Calculated properties

[PBEsol] Ba3LaO4 (C2/m, monoclinic), biaxially strained by -4.5% in the (001) plane, cell otherwise fixed (remark: without LO-TO splitting): ω_max(Γ) = 416 cm-1
[r2SCAN] ZnGe (C2/m, monoclinic) (remark: doubtful: it relaxed to a cell whose proportions differ from the given one's by over 8%): ρ(300 K) = 17 μΩ·cm
[MACE-MPA-0 (machine-learned potential)] Au2PdSn (I-4m2): softest optical mode frequency at q = 0 (negative if unstable) = 60.41 cm-1
[HSE06] K2Li2PtO4 (C2/m, monoclinic), +1% strain applied along the [001] axis: calculated minimum vertical band gap = 3.325 eV, strain energy E_s = 0.344 meV per atom, σ (uniaxial, tension positive) = 0.897 GPa